Calculated properties

| Compound | Space group | Case | Theory | Remark | Result |
|---|---|---|---|---|---|
| MgO (magnesia) | - | lead substitutional on magnesium (Pb(Mg)), minimum-energy configuration at every charge state | DFT-HSE06 | the supercell may bias an open shell's anisotropy; not checked against measurements | Fermi level above E_V at which the stable charge state changes between +1 and 0, for a hydrostatic volume change of -1.5% 3.174 eV; Fermi level above E_V at which the stable charge state changes between +1 and 0, for a hydrostatic volume change of +1.5% 3.026 eV; Fermi level above E_V at which the stable charge state changes between +1 and 0, with -2% biaxial strain in the (001) plane 3.195 eV; Fermi level above E_V at which the stable charge state changes between +1 and 0, with +2% biaxial strain in the (001) plane 2.950 eV; thermodynamic transition level ε(+1/0) relative to the valence band maximum, uniaxial stress along [110] giving -1% strain 3.099 eV; thermodynamic transition level ε(+1/0) relative to the valence band maximum, uniaxial stress along [110] giving +1% strain 3.022 eV |
| exit-channel complex of the gas-phase HfF4 + SiH2Cl2 → Hf(SiHCl2)F3 + HF silylation | - | spin singlet | r2SCAN-D4//ωB97X-D3(BJ) | not checked against measurements | ΔH(298 K) relative to separated reactants 153.8 kJ mol⁻¹ |
| an isolated pair of neutral V and Pt atoms | - | lowest electronic state found, relative to the separate atoms | scalar-relativistic CCSD(T) | not checked against measurements; lacks spin-orbit coupling, which matters here | interatomic potential at 1.6 Å 2.732 eV |
| gas-phase dissociation InCl2(OEt)⁺ → InCl2⁺ + OEt | - | - | ωB97M-V//ωB97X-D3(BJ) | not checked against measurements; a structure keeps a stray imaginary mode; the ion is at best metastable | dissociation energy D_0 1.62 eV |
| gas-phase reaction SiBr2 → SiBr + Br | - | - | rev-vdW-DF2//PBE0-D3(BJ) | - | Δ_rH(298 K) 363.3 kJ mol⁻¹ |
| bare Cu(111) versus amorphous SiO2 with 4.1 OH per nm² | - | initial uptake of methoxo(methyl)bis(methylcyclopentadienyl)hafnium after the inhibitor pyridine (100 Pa; a full layer wherever it stays), precursor at 10 Pa | transition-state theory on rev-vdW-DF2//r2SCAN+rVV10 (no better than guessing on published processes) | this method missed its lab check on sticking probabilities; first steps on ideal surfaces, not a film's selectivity; one patch of a glass that a learned potential made; the limits are for a further step that takes 1 s or no time; the reference surface relaxed to a lower form; the slab has a lower form; this approach missed its lab check on selectivity; uptake on Cu(111) may be too low | lower bound on log10 of the ratio of uptake rates, Cu(111) to SiO2, at 150 °C -11.7; lower bound on log10 of the ratio of uptake rates, Cu(111) to SiO2, at 250 °C -10.0; lower bound on log10 of the ratio of uptake rates, Cu(111) to SiO2, at 350 °C -8.3; upper estimate of log10 of the uptake rate on Cu(111) relative to SiO2 at 150 °C -3.4; upper estimate of log10 of the uptake rate on Cu(111) relative to SiO2 at 250 °C -3.3; upper estimate of log10 of the uptake rate on Cu(111) relative to SiO2 at 350 °C -2.7 |
| cubic NiAl (nickel monoaluminide) | Pm-3m | H trapped at a vacancy of Ni, hydrogen with 1 Ni in its first coordination shell | DFT-r2SCAN | rough, from a coarse k-mesh | V_rel -1.0 Å^3 |
| zinc-blende GaAs | F-43m | - | DFT-HSE06 | - | As–Ga interatomic distance (4 closest Ga neighbours) 2.45 Å; spring constant along the As–Ga axis for each of the 4 nearest Ga atoms 6.1 eV/Å² |